First-principles data

crystal & symmetry & theory & result \\
\hline
Pa₂C₂BrCl & P4mm, tetragonal & BEEF-vdW & formation energy -1.06 eV/atom \\
Si: silicon with 1 C and 2 N added, and 1 Si removed, structure 59ce4a & - & PBEsol & energy from the start -0.57 eV \\